Within LDA, wurtzite AlN with 4.17% Be and 4.17% Ti on the cation sublattice (zero stress, one Al44Be2Ti2N48 special quasirandom structure (SQS)) (remark: not checked against measurements) is found to have a lattice constant a of 3.088 Å and a lattice constant c of 4.923 Å.

Zn/Ti co-substituted Al0.75Sc0.25N in the layered hexagonal phase, kept flat, with cation-site fractions of 8.33% and 8.33%, respectively (zero stress, one Al28Sc12Ti4Zn4N48 special quasirandom structure (SQS)) was studied in r²SCAN (remark: not checked against measurements), where its lattice constant a equals 3.422 Å and its lattice constant c equals 4.311 Å.

perovskite SrTiO3 with 6 Ca for Sr and 6 Zr for Ti in 8 formula units (one quasi-random cell, stress-free, space group P1, pseudocubic axes a ≤ b ≤ c) was studied in LDA (remark: not checked against measurements), where its lattice constant a equals 3.926 Å, its lattice constant b equals 3.933 Å, its lattice constant c equals 3.957 Å and its volume per formula unit equals 61.08 Å³.

a (111) rs-MgO/rs-BeO SL (cation planes per layer: 4/2, stress: 0, space group: P21/m, axes: pseudocubic, a ≤ b ≤ c) was studied in LDA (remark: not checked against measurements), where its lattice constant a equals 3.954 Å, its lattice constant b equals 3.954 Å, its lattice constant c equals 4.382 Å, its volume per formula unit equals 17.12 Å³ and its largest deviation of a cell angle from 90° equals 2.3 degrees.

ZnO:Ca (25 cat%), layered hexagonal structure with the layers fixed flat (in-plane cell vectors of the wurtzite phase's (0001) plane scaled by 0% biaxial strain, one special quasi-random Zn36Ca12O48 cell) was studied in r²SCAN (remark: not checked against measurements), where its lattice constant a equals 3.378 Å and its lattice constant c equals 4.883 Å.

h-BN-like AlN with 6.25% Si and 2.08% compensating vacancies on the cation sublattice, constrained to be planar (in-plane cell vectors of the wurtzite phase's (0001) plane scaled by -1% biaxial strain, one special quasi-random Al44Si3N48 cell) was studied in LDA (remark: not checked against measurements), where its lattice constant a equals 3.049 Å and its lattice constant c equals 4.431 Å.

rock-salt AlN with 12.5% of the cations replaced by Ca and 4.17% of the N atoms removed for charge neutrality (zero stress, one Al42Ca6N46 special quasirandom structure (SQS)) was studied in PBEsol (remark: not checked against measurements), where its lattice constant a equals 4.172 Å.

Within r²SCAN+rVV10, layered hexagonal (held flat) AlN with Ga on 4.17% of the cation sites and Lu on 4.17% of the cation sites (stress-free, one quasi-random Al44Ga2Lu2N48 cell) (remark: not checked against measurements) is found to have a lattice constant a of 3.317 Å and a lattice constant c of 4.191 Å.

rock-salt MgO with 4 Al for Mg and 2 Mg vacancies per 16 formula units (stress-free C2/m structure, most stable ordering found, pseudocubic frame with a ≤ b ≤ c) was studied in PBEsol (remark: not checked against measurements), where its lattice constant a equals 4.134 Å, its lattice constant b equals 4.143 Å, its lattice constant c equals 4.158 Å, its volume per formula unit equals 17.80 Å³ and its largest deviation of a cell angle from 90° equals 0.1 degrees.

zb-GaN:Li,Si with Li on 4.17% and Si on 8.33% of cation sites (zero stress, one Ga42Si4Li2N48 special quasirandom structure (SQS)) was studied in r²SCAN (remark: not checked against measurements), where its lattice constant a equals 4.472 Å.

a (111) superlattice of perovskite SrTiO3 and BaZrO3 (2 and 2 cation planes in turn, stress-free, space group P1, pseudocubic axes a ≤ b ≤ c) was studied in LDA (remark: not checked against measurements), where its lattice constant a equals 3.995 Å, its lattice constant b equals 3.997 Å, its lattice constant c equals 4.021 Å, its volume per formula unit equals 64.22 Å³, its mean bond angle at the anions that join octahedra equals 170.3 degrees and its largest deviation of a cell angle from 90° equals 0.2 degrees.

Within r²SCAN, zirconium nitride (Fm-3m, No. 225) (held under 2 GPa of isotropic tension) is found to have a lattice constant a of 4.598 Å. As measured, ZrN (NaCl type, Fm-3m) at ambient pressure has a = 4.567 Å.